First-principles data

1. m-ZrO2 (-111) slab in vacuum (P21/c, 5 cation layers), 1×2 cell, bare: r²SCAN+rVV10 (remark: not checked against measurements; the k-mesh can miss a band edge) electron affinity from the bulk CBM, averaged over both surfaces 3.01 eV
2. bare (010) surface of NiSi (space group Pnma, b < a and b < c), O atom (in O3Ru; bonded to Ru, and to 2 Ni of the surface) of reacted RuO4 (split into O3Ru (on Ni and Si) and O (on Si)), coverage 0.89 per nm²: PBEsol ΔSCF on r²SCAN+rVV10 geometries (remark: not checked against measurements; the thin slab distorts; the surface is metastable, as it has a lower form; other products may be lower) O 1s binding energy shift relative to O bonded to Ru in gas-phase RuO4 (work function of the adsorbate-free surface added) -4.67 eV